Calculated properties

Formula & Case & Theory & Remark & Reactant adsorption energy (negative if bound) [eV] & E$_{rxn}$ (product minus isolated reactants) [eV] \\
\hline
α-cristobalite SiO2(101) with 4.9 Cl per nm² & etch step (*O)3SiCl + HF(g) → (*O)2SiClF + *OH (HF breaking the Si-O back bond), 1.63 nm² cell & HSE06-D3(BJ)//r2SCAN+rVV10 with a CCSD(T) cluster correction & not checked against measurements & -0.19 & 0.66 \\